First-principles data

With r2SCAN, we obtain for Na5TcO6 (C2/m, no. 12) a theoretical band-gap energy of 1.82 eV. Calculations on Cu2InS3 (Cc, no. 9) with r2SCAN yield a plasma frequency of 2.64 eV, an rms band velocity at the Fermi level of 3.29 ×10⁵ m/s, a figure of merit ρ_0λ of 25.0 ×10⁻¹⁶ Ω m², a plasma frequency along the direction where it is lowest of 2.28 eV, a Drude plasma energy (maximum over directions) of 3.07 eV and a resistivity–mean free path product along the best axis of 18.8 ×10⁻¹⁶ Ω m². Calculations on MgAlF5 (C2/c, no. 15) with r2SCAN yield an electron effective mass of 0.55 m0. Calculations on NaNd(SeO4)2 (I-4m2) with r²SCAN shifted to the HSE06 gap (remark: 4f levels left out) yield a direct optical absorption onset E_onset at 1 μm⁻¹ of 6.36 eV, a theoretical absorption edge offset above E_g of 0.58 eV, a direct optical absorption onset E_onset at 10 μm⁻¹ of 6.91 eV, a direct absorption coefficient at 589 nm of 0.00 per μm and an ideal PCE at 0.5 μm absorber thickness (direct transitions only) of 0.0 %. With r²SCAN+rVV10, we obtain for Y6BiAs4 (Cmcm, no. 63) a Fermi-level density of states of 0.34 per eV per atom. Calculations on AgIrF6 (C2/m, no. 12) with r2SCAN yield an electron effective mass of 9.40 m0. Calculations on Rh3Zn5 (I4/mmm) with r2SCAN yield a ΔH_f of -0.41 eV atom⁻¹. Calculations on LiNpZrSe4 (Imma) with r²SCAN+rVV10 yield a ΔH_f of -1.63 eV atom⁻¹. Calculations on ZnSiO3 (zinc metasilicate) (Ibam, no. 72) with r2SCAN yield a 3d orbital population per Zn atom (occupied states) of 9.9, a centre of gravity of the occupied Zn 3d states with respect to the top of the valence band of -3.78 eV, a 3p orbital population per Si atom (occupied states) of 0.9, a centre of gravity of the occupied Si 3p states with respect to the top of the valence band of -4.44 eV, a 2p orbital population per O atom (occupied states) of 5.3 and a centre of gravity of the occupied O 2p states with respect to the top of the valence band of -2.73 eV. Calculations on Fe3(P2O7)2 (P1, no. 1) with r²SCAN+U yield a valence band edge splitting ΔE_v between spin channels of 1.43 eV and a fully spin-polarised energy range at the bottom of the conduction band of 0.07 eV. With r2SCAN, we obtain for RbMoO3(IO3) (rubidium molybdenyl iodate) (Pna21, no. 33) a closest Mo–O contact distance of 1.72 Å, a closest I–O contact distance of 1.82 Å and a closest Rb–O contact distance of 2.92 Å. With r2SCAN, we obtain for Mg6RhAg (I4/mmm) an energy width ΔE of the hyperbolic window of 0.00 eV and a mean interband ε″ (800–2500 nm) of 38. With r2SCAN, we obtain for Na2TeF6 (P-31m, no. 162) a valence-band hole effective mass within the ab plane of 4.3 m0 and a hole mass parallel to the c-axis of 2.9 m0. With r2SCAN, we obtain for TlCu(SO4)2 (P-3, no. 147) a net magnetization of 0.14 T. With r2SCAN, we obtain for Mn2Ni9Sb (P4/mmm, no. 123) a magnetic moment of 1.00 μB/atom. Calculations on Co8Cu (I4/mmm, no. 139) with r2SCAN yield a lightness (L*) of 83, a colour parameter a* of 2, a b* of 3 and a chroma (C*_ab) of 3.